Calculated properties

With HSE06, we obtain for a substitutional Zr impurity at the Se site (Zr_{Se}) in strontium selenite (SrSeO3) in Pnma (1 out of 8) a substitution energy E_sub of -5.3 eV.